Calculated properties

Task: estimate the PET-OMat-S (machine-learned potential) result for HfNbAg (space group #129).
Answer: elastic stiffness coefficient c44 49.82 GPa, Voigt-Reuss-Hill Poisson ratio ν_VRH 0.333, polycrystalline P-wave velocity 4.123 km/s, transverse elastic wave velocity in the polycrystal 2.065 km/s and Debye temperature from elastic constants 257.7 K

Task: estimate the r2SCAN+D3(BJ) result for AuGaTe2 (space group #1) (+1% biaxial strain in the (001) plane, other dimensions held).
Answer: nearest-neighbor distance averaged over all atoms 2.579 angstrom, shortest Au–X distance (X in the first shell) 2.509 angstrom and d_max from Au to its first coordination shell 3.603 angstrom

Q: What does r²SCAN give for CsYHgF6 (space group P312) (-1% uniaxial strain along [0001])?
A: The lattice parameter a is 6.155 angstrom, the lattice constant c is 6.119 angstrom, the D_calc is 4.437 g/cm³, the nearest-neighbor distance averaged over all atoms is 2.291 angstrom, the shortest Hg–X distance (X in the first shell) is 2.317 angstrom and the d_max from Hg to its first coordination shell is 2.317 angstrom.

Task: estimate the HSE06 result for ordered Hf0.5Zr1.5Pt (space group #99).
Answer: lowest zone-center optical phonon frequency (negative if imaginary) 69.14 cm^-1

Task: estimate the HSEsol result for GaAl6P7 (space group I-4m2).
Answer: calculated Eg (direct) 2.228 eV

Q: What does BEEF-vdW give for MnSe2 (space group #194) (remark: not the ground state; without LO-TO splitting)?
A: The ω_max(Γ) is 263 cm^-1.

Task: estimate the GGA-PBEsol result for NbZr2TiN4 (space group Pmm2).
Answer: bulk modulus B 287 GPa

Q: What does PET-OMat-S (machine-learned potential) give for NaBiS2 (space group #6) (remark: without LO-TO splitting)?
A: The ω_max(Γ) is 311 cm^-1.

Task: estimate the GGA-PBEsol result for SrSc2Te4 (space group #10) (remark: doubtful: the gap is so narrow that the bands may be crossed or inverted).
Answer: calculated VBM–CBM gap 0.1 eV

Task: estimate the PET-OMAD-S (machine-learned potential) result for MgBeGe2As4 (space group #82).
Answer: elastic stiffness coefficient c44 39.69 GPa, Voigt-Reuss-Hill Poisson ratio ν_VRH 0.287, polycrystalline P-wave velocity 4.763 km/s, transverse elastic wave velocity in the polycrystal 2.603 km/s and Debye temperature from elastic constants 308.1 K

Task: estimate the HSE06 result for PdAgO2 (space group #47) (-2% biaxial strain in the (001) plane).
Answer: mean atomic volume 13 Å^3/atom

Q: What does r²SCAN give for ordered CaS0.25Se0.75 (space group #65)?
A: The ΔEf is -2.4 eV atom⁻¹.

Task: estimate the HSE06 result for Ca2WS5 (space group C2).
Answer: calculated Eg (direct) 1.805 eV

Q: What does HSEsol give for Si3CGe2 (space group #119) (-3.6% uniaxial strain along [110])?
A: The mean atomic volume is 16 Å^3/atom.

Q: What does r2SCAN+rVV10 give for Ta4Si3GeS4 (space group I-42m)?
A: The density of states N(E) averaged over approximately EF ± 0.4 eV is 0.382 states/eV per atom.

Task: estimate the GGA-PBEsol result for Cu3Al (space group #139).
Answer: density of states N(E) averaged over approximately EF ± 0.2 eV 0.311 states/eV per atom, mean Fermi velocity ⟨vF⟩ 9.631 10⁵ m/s, Hill shear modulus 50.64 GPa, isotropic Young's modulus in the Voigt–Reuss–Hill (VRH) scheme 136.6 GPa, ΔE relative to Fm-3m -17.91 meV per atom and Voigt-Reuss-Hill Poisson ratio ν_VRH 0.349
In experiments on Cu3Al (bcc, Im-3m), the Young's modulus is 81.4 GPa (polycrystal, 873 K).